Calculated properties

At the LC-ωPBE-D3(BJ)/SMD//B3LYP-D4 level, the aqueous-phase reaction of OH⁻ and N(CH3)4⁺ with the silicon cluster model SiH2F-SiH3 that breaks the Si–Si bond (3 additional explicit water molecules, 1 M preassociated etchant, associative pathway) (remark: this method missed its lab check; the change with temperature is unreliable; rough, as its top isn't a saddle) shows a log10 of the per-bond transition state theory rate in s⁻¹ at 80 °C with 1 M preformed etchant complex of 6.9.
At the LC-ωPBE-D3(BJ)/SMD//B3LYP-D4 level, the aqueous cleavage of the Hf-O bond of HfF3-OHf(OH)3 (a cluster model of HfO2) by HF with H3O⁺ (3 further explicit waters, etchant at 1 mol/L, its parts already together, a path on which the metal first binds the new group) (remark: this method missed its lab check; the change with temperature is unreliable; the metal has fewer neighbors than in many solids, so may react far more easily than its film; the metal may hold too few waters; ωB97M-V's barriers on metals are below measured ones; forms with a further bridge, which can be much lower, were left out) shows a log10 of the per-bond transition state theory rate in s⁻¹ at 80 °C with 1 M preformed etchant complex of 5.8.
At the ωB97M-V/C-PCM//B3LYP-D4 level, the aqueous-phase scission of the Si-C linkage by HF with H3O⁺ in the Si(OSiH3)2(OH)-CH3 cluster representing a low-κ organosilicate dielectric (3 additional explicit water molecules, 1 M preassociated etchant, associative pathway) (remark: this method missed its lab check; the change with temperature is unreliable) shows a log10 of the per-bond transition state theory rate in s⁻¹ at 80 °C with 1 M preformed etchant complex of -13.1.
At the LC-ωPBE-D3(BJ)/SMD//B3LYP-D4 level, HF-mediated Si–Ge bond scission in the SiGe model cluster SiF3-Ge(GeH3)3 in water (associative attack at 1 molar etchant, with 3 more water molecules included explicitly) (remark: this method missed its lab check; the change with temperature is unreliable; B3LYP-D4 and ωB97M-V disagree, so the saddle may be misplaced; a lower path may exist; ωB97M-V's barriers for Ge and SiGe are far above those from measured etch rates) shows a log10(k_Eyring/s⁻¹) per bond at 80 °C with 1 mol/L etchant of -2.9.
According to DLPNO-CCSD(T)/CBS//B3LYP-D4 plus ωB97M-V/SMD solvation, the aqueous cleavage of the Si-Si bond of SiH2(NH2)-SiH3 (a cluster model of silicon-rich nitride) by F⁻ (3 further explicit waters, etchant at 1 mol/L, associative path) (remark: this method missed its lab check; the change with temperature is unreliable) has a log10(k_Eyring/s⁻¹) per bond at 80 °C with 1 mol/L etchant of -0.4.
At the LC-ωPBE-D3(BJ)/SMD//B3LYP-D4 level, aqueous H3PO4 attack breaking the Si-O bond of Si(C6H5)(OH)2-OSiH3 (cluster model of a low-k dielectric film or a silane monolayer) (associative attack at 1 molar etchant, with 3 more water molecules included explicitly) (remark: this method missed its lab check; the change with temperature is unreliable) shows a log10(k_Eyring/s⁻¹) per bond at 80 °C with 1 mol/L etchant of 1.7 and a log10(k_Eyring/s⁻¹) per bond at 160 °C with 1 mol/L etchant of 1.9.
According to LC-ωPBE-D3(BJ)/SMD//B3LYP-D4, the aqueous cleavage of the Si-Ge bond of Si(OH)3-GeH3 (a cluster model of SiGe) by acid hydrolysis with H3O⁺ (3 further explicit waters, etchant at 1 mol/L, associative path) (remark: this method missed its lab check; the change with temperature is unreliable; probably too high, as the hydronium must stay beside the bond; ωB97M-V's barriers for Ge and SiGe are far above those from measured etch rates) has a log10(k_Eyring/s⁻¹) per bond at 80 °C with 1 mol/L etchant of -9.8 and a log10(k_Eyring/s⁻¹) per bond at 160 °C with 1 mol/L etchant of -7.6.
At the LC-ωPBE-D3(BJ)/SMD//B3LYP-D4 level, the oxidation of the Si-Si bond in the silicon cluster model SiH(SiH3)(OH)-SiH3 by H2SO5 in aqueous solution (+3 explicit H2O, [preassociated etchant] = 1 M, stepwise oxidation) (remark: this method missed its lab check; the change with temperature is unreliable) shows a log10 of the per-bond transition state theory rate in s⁻¹ at 80 °C with 1 M preformed etchant complex of -4.8 and a log10 of the per-bond transition state theory rate in s⁻¹ at 130 °C with 1 M preformed etchant complex of -3.7.